DFT results

Within HSE06@PBE, an ultrathin sheet of PbSnO2 (Pmma) (1 layer thick) is found to have an electron affinity of 1.89 eV. a B1 AlN(001) slab (slab thickness = 22.2 Å) was studied in PBE+D4, where its electron affinity equals 1.24 eV. Measurements on AlN (wurtzite, P63mc) find an electron affinity of 1.9 eV (298 K). Within HSE06@PBE, an ultrathin sheet of Hf3S5Se (Cm) (2 monolayers) is found to have an electron affinity of 4.80 eV. An ultrathin sheet of P-Cu2WS4 (1 layer thick) was studied in vdW-DF-cx, where its electron affinity equals 4.15 eV. The (010) surface of SnGeS2 (Cm) (3.9 Å film) was studied in revPBE, where its electron affinity equals 3.49 eV. An ultrathin sheet of Janus SnSSe (P3m1) (1 layer thick) was studied in LDA (remark: doubtful), where its electron affinity equals 5.41 eV. Within GGA-PBEsol, an ordered Hf0.5Zr0.5O2(110) slab (I41/a) (slab thickness = 7.1 Å) is found to have an electron affinity of 2.28 eV. Within GGA-PBEsol, the (10-10) surface of MgZnO2 (R-3m) (3.5 Å film) is found to have an electron affinity of 4.03 eV.